Within r2SCAN+D3(BJ), an atomically thin sheet of SnHf₂Se₆ [P3̄1m] (2-layer stack) is found to have a calculated direct gap Eg,dir of 0.875 eV. A neutral Pt-on-Cu antisite (site 1 of 3) in Sc6PtCu5 [Cmmm] (36-atom cell, from the pure elements) was studied in r²SCAN, where its E_form equals -2.17 eV. Within r²SCAN, Pd₂ZrHfGe₂ [Cm] is found to have a calculated density of 9.874 g/cm³, a mean nearest-neighbor separation of 2.619 Å, a mean Zr–neighbor distance (14 nearest neighbors) of 3.048 Å and a mean Hf–neighbor distance (14 nearest neighbors) of 3.037 Å. BaAsF [C2/m] was studied in r²SCAN, where its lattice parameter along the a axis equals 7.780 Å, its b-axis length equals 4.515 Å, its c-axis length equals 8.801 Å, its calculated density equals 5.186 g/cm³, its mean nearest-neighbor separation equals 2.594 Å and its conventional unit-cell parameter β equals 106.7 degrees. Mo₄W₅Nb [P4/mmm] was studied in r2SCAN+SOC, where its volume equals 16.0 Å³/atom. Neutral V(Ti) (13-fold site) in MoTi₅ [P1̄] (Mo-rich case, periodic cell with 36 atoms) was studied in SevenNet-l3i5 (machine-learned potential), where its E_form equals 1.46 eV. An atomically thin sheet of Cr₂Ta₂O₁₁ [R3̄m] (2-layer stack) was studied in LDA+U, where its calculated direct gap Eg,dir equals 1.895 eV. The (001) face of NbTl₂CsTe₄ [I4̄2m] (13.5 Å thick layer) was studied in HSE, where its electron affinity equals 3.39 eV. Within r²SCAN, N(O) (site 4 of 4) in Nb₂Cu₃O₈ [P1̄] (1 of 16 replaced) (remark: not the ground state) is found to have a net μ_spin per cell of 5 μB and a largest on-site spin moment of 0.679 μB. Experimentally, bulk TeO2 (α, P41212) has an optical gap of 3.75 eV. The (100) face of paratellurite (TeO₂) (12.1 Å thick layer) was studied in HSE, where its calculated VBM–CBM gap equals 4.13 eV. Within r²SCAN, Al(Mn) in HMnOCl [Cmc2₁] (1 of 8 replaced) is found to have a ΔE_sub of 0.53 eV. The (100) surface of In2GaAsSb2 [I-4m2] (4.4 Å film) was studied in r²SCAN, where its γ_surf equals 0.42 J/m². AgKF₃ [Pnma] was studied in HSE, where its calculated VBM–CBM gap equals 0.00 eV. Sc(Ta) (site 1 of 3) in W₂Ta₅Ti₅ [C2/m] (1 of 15 replaced) was studied in r2SCAN+D3(BJ), where its D(E) averaged from about 0.4 eV below to about 0.4 eV above EF equals 1.264 states/eV per atom. Within HSE, Co₄Mo₃NbSi₄ [Pm] is found to have a D(E) averaged from about 0.4 eV below to about 0.4 eV above EF of 0.364 states/eV per atom and an energy relative to the composition-weighted average of NbCoSi and MoCoSi in their Pnma forms of -7.784 meV per atom. Within r2SCAN+D3(BJ), Ga₂TeS [Cm] is found to have a lattice parameter along the a axis of 6.669 Å, a b-axis length of 3.855 Å, a c-axis length of 8.346 Å, a calculated density of 4.804 g/cm³, a mean nearest-neighbor separation of 2.462 Å and a mean Ga–neighbor distance (4 nearest neighbors) of 2.486 Å. Within PET-OMat-S (machine-learned potential), Fe₄Pt₃Re [Fmm2] (remark: not the ground state) is found to have an incompressibility of 275 GPa. Neutral V(In) (6-fold site) in GaInCdO₄ [Cm] (relative to the pure elements, supercell of 28 atoms) was studied in HSE (remark: doubtful: it includes the strain energy of another functional's geometry), where its E_form equals 9.23 eV. Na(Ga) in delafossite GaCuO₂ (x_Na = 25%) was studied in r²SCAN, where its net μ_spin per cell equals 2 μB and its largest on-site spin moment equals 0.339 μB. Within HSE, a (010) film of LaNi2Zn5 (about 7 Å thick (on the ordered crystal's own axes)) is found to have a D(E) averaged from about 0.2 eV below to about 0.2 eV above EF of 0.451 states/eV per atom. Within DFT-LDA, Cl substituting for O in BaSr3Sb2O [I4mm] (1 in 5) (remark: doubtful: it includes the strain energy of another functional's geometry) is found to have a ΔE_sub of 3.19 eV. Within PBEsol+U, a neutral N vacancy (site 2 of 3) in CsNiC3N3S3 [P21/c] (44-atom cell) is found to have a net μ_spin per cell of 7 μB and a largest on-site spin moment of 1.580 μB. The (100) face of MnSr₂TeO₆ [I4/m] (5.6 Å thick layer) was studied in HSE (remark: not the ground state), where its IP equals 6.11 eV. The (010) face of GaZnNO [Pmc2₁] (11.2 Å thick layer) was studied in GGA-PBEsol, where its IP equals 5.92 eV.